Simulation summary

niobium monocarbide (space group P6_3/mmc, hexagonal) | DFT (r2SCAN) | formation energy from the elements -0.26 eV atom⁻¹; vs experiment: NbC (Fm-3m): formation enthalpy = -33.2 kcal/mol (298 K)
Ba2AgAuPb6 (space group Amm2, orthorhombic) | DFT (r2SCAN) | density 9.48 g/cm^3 | energy above the convex hull of competing phases 6 meV/atom | E_coh per atom 3.16 eV atom⁻¹ | density of states at the Fermi energy 0.32 per eV per atom
LaSnI5 (space group Cmcm) | DD-r2SCANH with spin-orbit coupling | theoretical VBM–CBM gap 1.60 eV
Cs3SbO3 (space group P2_13, cubic) | r2SCAN, averaged at 300 K | mean hole effective mass mh* 4.45 m0
AcCrO3 (space group Pm-3m) | r2SCAN+rVV10 | maximum local magnetic moment 2.31 μB | μ_0M_s 0.00 T | magnetic energy difference ΔE = E_other − EFM (lowest-energy other order) -142 meV per magnetic atom
RbCaRhH6 (space group R3m, rhombohedral), start: r²SCAN | G₀W₀@r2SCAN | minimum direct band gap Eg (G0W0 on r2SCAN) 5.39 eV | lowest direct bandgap relative to the fundamental bandgap (one-shot GW from r2SCAN) 0.00 eV
Zr3Ge (space group I-42m, tetragonal) | r2SCAN+rVV10 | maximum plasma energy ħω_p 2.03 eV | plasma frequency anisotropy ωp,max/ωp,mid 1.3
In2ZrCl6 (space group Fm-3m, cubic) | r2SCAN+rVV10 | density 3.63 g/cm^3 | energy above the convex hull of competing phases -43 meV/atom | E_coh per atom 3.82 eV atom⁻¹
IrPS (space group P2_13, cubic), temperature: 300 | Boltzmann equation in r2SCAN | mean phonon thermal conductivity at 300 K calculated with the r2SCAN functional 51.8 W m-1 K-1
Li2Mg2PN (space group R-3m, rhombohedral) | r2SCAN+rVV10 | volume 14.2 Å3/atom
CoMoN2 (space group P6_3/mmc, hexagonal), no spin | DFT (r2SCAN) | volume 9.0 Å3/atom
La3PbC (space group Pm-3m) | isotropic Eliashberg theory in r2SCAN | superconducting Tc within the isotropic approximation to Eliashberg theory 3.9 K